First-principles data

[r2SCAN+U+rVV10] Br3HI2W2 (space group #8): V/N = 29.6 Å³/atom
[r²SCAN] Fe3GaMn6 (space group #109): formation enthalpy = 0.00 eV atom⁻¹
[r2SCAN+D4] Cu3O7Si2 (space group #164): net magnetization = 0.00 μB/atom
[r²SCAN] CuFe2Na2O6 (space group #5): highest magnetic moment on any atom = 3.80 Bohr magnetons, Js = 0.00 T, E(lowest non-FM order) − E(FM) = -53 meV per magnetic atom
[GGA-PBE] cesium strontium iodide (CsSrI3) (space group #63): V/N = 50.2 Å³/atom
[HSEsol] Ge2O6Pb (space group #162): net magnetization = 0.00 μB/atom
[r2SCAN+U] Cr3MnNa3O8 (space group #166): net magnetization = 0.00 μB/atom
[GGA-PBE] RhAs (space group P213): formation enthalpy = -0.35 eV atom⁻¹
[r²SCAN] RuP4 (space group P-1): formation enthalpy = -0.52 eV atom⁻¹
[r²SCAN] GaO6RuSr2 (space group #124): formation enthalpy = -2.27 eV atom⁻¹
[a learned potential, which relaxed it where DFT didn't] B2C4Lu (space group #55): MLIP-relaxed volume = 9.64 Å³/atom, formation energy of the structure optimised solely with a machine-learnt potential = -0.187 eV atom⁻¹, MLIP E_hull (MLIP-relaxed structure) = 191 meV per atom
[GGA-PBE] magnesium indium selenide (MgIn2Se4) (space group #166): V/N = 29.8 Å³/atom
[r2SCAN+rVV10] Cs2AlCl5 (space group C2/m): volumetric mass density = 3.12 g/cm^3, signed distance to the hull of all other phases (positive above) = 104 meV per atom, atomization energy per atom = 3.57 eV atom⁻¹
[r²SCAN] K2MnO2 (space group #72): volumetric mass density = 3.21 g/cm^3, atomization energy per atom = 3.70 eV atom⁻¹
[HSEsol] Br4Cs2GeI2 (space group #123): calculated smallest direct gap = 0.50 eV, volumetric mass density = 4.58 g/cm^3
[r²SCAN] BaNiO2 (space group #43): volumetric mass density = 6.25 g/cm^3, signed distance to the hull of all other phases (positive above) = 226 meV per atom, atomization energy per atom = 4.93 eV atom⁻¹
[r²SCAN] KSi2O4Cl (space group R-3m): net magnetization = 0.00 μB/atom
[r²SCAN] LiAlSBr2 (space group P3m1): V/N = 24.9 Å³/atom
[GGA-PBE] Ag2Bi6S5Te5 (space group #6): volumetric mass density = 6.95 g/cm^3, signed distance to the hull of all other phases (positive above) = 27 meV per atom, atomization energy per atom = 2.89 eV atom⁻¹
[r²SCAN] ScTiFe4 (space group F-43m): V/N = 14.0 Å³/atom
[r²SCAN] K2MgO7V2 (space group #136): formation enthalpy = -2.64 eV atom⁻¹
[HSE] BeCa2P2 (space group #122): V/N = 19.7 Å³/atom
[PBEsol+U+V] Fe2CrO4 (space group Imma), element: Fe: average U value from linear response theory = 6.81 eV, metal–ligand Hubbard ⟨V⟩ (LR) = 1.03 eV, d-state share of the valence band edge calculated with PBEsol+U+V = 29 %
[HSE] ThAuIn (space group P-62m): calculated band gap = 0.00 eV